Compound  System  Theory  Remark  Result
(0001) face of bare rhenium  ordered monolayer of the carboxylic acid C5H10O2 (R-COOH → RCOO* + ½ H2, R = butyl), coverage 3.81 molecules nm⁻², 1 per surface cell  r²SCAN+rVV10 on rev-vdW-DF2 geometries  this kind of calculation missed its lab check; such changes were mostly too negative  WF shift vs. uncoated substrate -1.52 eV
(100) face of bare copper  ordered monolayer of the thiol C11H25NS (R-SH → RS* + ½ H2, R = 11-aminoundecyl), coverage 3.94 molecules nm⁻², 1 per surface cell  rev-vdW-DF2  this kind of calculation missed its lab check; without the metal adatoms that real thiolates bind; such changes were mostly too negative  WF shift vs. uncoated substrate -2.58 eV
bare Rh(111)  ordered monolayer of the alcohol C10H5F17O (R-OH → RO* + ½ H2, R = 1H,1H,2H,2H-perfluorodecyl), 3.22 molecules per nm², 2 per cell  optB88-vdW on rev-vdW-DF2 geometries  this kind of calculation missed its lab check; such changes were mostly too negative; noisy by about 0.05 eV  WF shift vs. uncoated substrate -0.06 eV
clean rutile SnO2(110) slab  ordered monolayer of the carboxylic acid C19H38O2 (R-COOH → RCOO* + H*, R = octadecyl, H* on a surface anion), coverage 3.11 molecules nm⁻², 2 per surface cell  rev-vdW-DF2  this kind of calculation missed its lab check; sensitive to the slab's thickness; such changes were mostly too negative  coating-induced work function change Δφ from the vacuum level shift under flat-band conditions -1.73 eV
(111) face of bare nickel  ordered monolayer of the carboxylic acid C13H23F3O2 (R-COOH → RCOO* + ½ H2, R = 12,12,12-trifluorododecyl), coverage 3.85 molecules nm⁻², 1 per surface cell  rev-vdW-DF2  this kind of calculation missed its lab check; such changes were mostly too negative  WF shift vs. uncoated substrate -0.56 eV
unfunctionalized GaN(10-10)  ordered monolayer of the thiol C10H5F17S (R-SH → RS* + H*, R = 1H,1H,2H,2H-perfluorodecyl, H* on a surface anion), coverage 3.04 molecules nm⁻², 1 per surface cell  r²SCAN+rVV10 on rev-vdW-DF2 geometries  this kind of calculation missed its lab check; such changes were mostly too negative  coating-induced work function change Δφ from the vacuum level shift under flat-band conditions 0.21 eV
(0001) face of bare titanium  ordered monolayer of the carboxylic acid C11H5F17O2 (R-COOH → RCOO* + ½ H2, R = 1H,1H,2H,2H-perfluorodecyl), coverage 3.37 molecules nm⁻², 1 per surface cell  r²SCAN+rVV10 on rev-vdW-DF2 geometries  this kind of calculation missed its lab check; r2SCAN+rVV10's magnetism here may be an artefact; such changes were mostly too negative; a carboxylate has bent over, and binds through its carbon too; without spin, though the layer may be magnetic  WF shift vs. uncoated substrate 0.04 eV
(111) face of bare silver  ordered monolayer of the sulfonic acid C12H26O3S (R-SO3H → RSO3* + ½ H2, R = dodecyl), coverage 3.97 molecules nm⁻², 2 per surface cell  optB88-vdW on rev-vdW-DF2 geometries  this kind of calculation missed its lab check; such changes were mostly too negative; noisy by about 0.05 eV  WF shift vs. uncoated substrate -0.99 eV
bare Au(111)  ordered monolayer of the alkyne C8H6 (R-C≡CH → RCC* + ½ H2, R = phenyl), 4.58 molecules per nm², 2 per cell  BEEF-vdW on rev-vdW-DF2 geometries  this kind of calculation missed its lab check; such changes were mostly too negative; without the herringbone reconstruction  WF shift vs. uncoated substrate -1.85 eV
unfunctionalized NiAl(110)  ordered monolayer of the amine C12H27N (R-NH2 → RNH2*, R = dodecyl), coverage 4.33 molecules nm⁻², 1 per surface cell  rev-vdW-DF2  this kind of calculation missed its lab check; such changes were mostly too negative  WF shift vs. uncoated substrate -2.90 eV
unfunctionalized RuAl(110)  ordered monolayer of the carboxylic acid C11H5F17O2 (R-COOH → RCOO* + ½ H2, R = 1H,1H,2H,2H-perfluorodecyl), coverage 2.66 molecules nm⁻², 1 per surface cell  BEEF-vdW on rev-vdW-DF2 geometries  this kind of calculation missed its lab check; r2SCAN+rVV10's magnetism here may be an artefact; such changes were mostly too negative  WF shift vs. uncoated substrate -0.38 eV
clean rutile TiO2(110) slab  ordered monolayer of the thiol C10H5F17S (R-SH → RS* + H*, R = 1H,1H,2H,2H-perfluorodecyl, H* on a surface anion), coverage 2.09 molecules nm⁻², 2 per surface cell  rev-vdW-DF2  this kind of calculation missed its lab check; sensitive to the slab's thickness; such changes were mostly too negative  coating-induced work function change Δφ from the vacuum level shift under flat-band conditions -0.09 eV
unfunctionalized AlN(10-10)  ordered monolayer of the thiol C11H22S (R-SH → RS* + H*, R = undec-10-enyl, H* on a surface anion), coverage 4.32 molecules nm⁻², 2 per surface cell  rev-vdW-DF2  this kind of calculation missed its lab check; such changes were mostly too negative  coating-induced work function change Δφ from the vacuum level shift under flat-band conditions -0.14 eV
bare wurtzite ZnO(10-10)  ordered monolayer of the thiol C12H10S (R-SH → RS* + H*, R = biphenyl-4-yl, H* on a surface anion), 2.98 molecules per nm², 1 per cell  optB88-vdW on rev-vdW-DF2 geometries  this kind of calculation missed its lab check; such changes were mostly too negative  coating-induced work function change Δφ from the vacuum level shift under flat-band conditions -0.71 eV
unfunctionalized TiN(100)  ordered monolayer of the alkyne C12H5F17 (R-C≡CH → RCC* + ½ H2, R = 1H,1H,2H,2H-perfluorodecyl), coverage 3.2 molecules nm⁻², 2 per surface cell  r²SCAN+rVV10 on rev-vdW-DF2 geometries  this kind of calculation missed its lab check; such changes were mostly too negative  WF shift vs. uncoated substrate 2.41 eV
hydroxylated α-quartz SiO2(0001) (9.7 geminal silanols/nm²)  ordered monolayer of the silanetriol C7H10O3Si (O-H* + R-Si(OH)3 → O-Si(OH)2R* + H2O, R = benzyl), coverage 3.25 molecules nm⁻², 2 per surface cell  r²SCAN+rVV10 on rev-vdW-DF2 geometries  this kind of calculation missed its lab check; such changes were mostly too negative; the silanes aren't cross-linked  coating-induced work function change Δφ from the vacuum level shift under flat-band conditions -0.60 eV